DFT results

Q: What does DFT-r2SCAN give for Ba2ZnGe2OSe2S4 (space group P-42_1m, #113)?
A: The total magnetic moment per atom is 0.00 μB/atom.

Task: estimate the DFT-r2SCAN result for cubic pyrochlore yttrium digermanate.
Answer: hydrogenic donor ionization energy ED 21.44 meV, effective donor Bohr radius aD 20.0 Å and ε_static (point-charge screening) 16.7